Within r²SCAN+rVV10, InHf$_2$Te$_4$ (space group P2/m) is found to have a bulk modulus of 28 GPa.
Within r²SCAN+U, Ba$_3$VO$_5$ (space group I4/mcm) is found to have a bulk modulus of 77 GPa.
Within DFT (r2SCAN), Sr$_4$Mg$_3$Al$_5$ (space group P6$_3$/mmc) is found to have a bulk modulus of 38 GPa.
Within DFT (r2SCAN), Zr$_2$Pd$_2$Al (space group C2/c) is found to have a bulk modulus of 143 GPa.
EuZnSn (space group Pnma) was studied in DFT (r2SCAN), where its bulk modulus equals 51 GPa.
CrMnCuAu (space group I-4m2) was studied in DFT (r2SCAN), where its bulk modulus equals 122 GPa.
VCo$_6$Ga (space group P4/mmm) was studied in DFT (r2SCAN), where its bulk modulus equals 145 GPa.
Nb$_5$Al$_2$C$_3$ (space group R$\bar{3}$m) was studied in DFT (r2SCAN), where its bulk modulus equals 201 GPa.
Sc$_3$MgZn$_4$ (space group I4/mmm) was studied in DFT (r2SCAN), where its bulk modulus equals 77 GPa.
Sr$_{13}$Al$_6$Si$_8$O (space group C2/m) was studied in DFT (r2SCAN), where its bulk modulus equals 44 GPa.
Within DFT (r2SCAN), MgPtAl$_2$ (space group Cmcm) is found to have a bulk modulus of 106 GPa.
Y$_2$Ni$_4$RhGe$_3$ (space group P$\bar{4}$m2) was studied in DFT (r2SCAN), where its bulk modulus equals 143 GPa.